r²SCAN gives an O atom (bonded to 1 Ga and 2 Zn; 3.19 Å from the defect) at an O vacancy holding one H (charge +1; as H on metal; the missing O was bonded to 1 In, 1 Ga and 1 Zn; nearest metals Ga at 2.0 Å, Zn at 2.0 Å, In at 2.5 Å, Zn at 3.2 Å and In at 3.4 Å) in amorphous-phase InGaZnO4 (remark: not checked against measurements; a learned potential made the glass; without the cell's charged background, about 0.2 eV higher per unit of positive charge; with the core hole its sign may differ) an O 1s BE shift (initial state only) vs. mean O BE of the defect-free film of -0.60 eV and a ΔEB(O 1s, initial state) with respect to the same site in the defect-free cell of -0.39 eV.